Computed values

formula  symmetry  method  atomic volume [A^3/atom]
Ba4CdSnAs4  Cm, No. 8  PET-MAD-S 1.6 (machine-learned potential)  33.4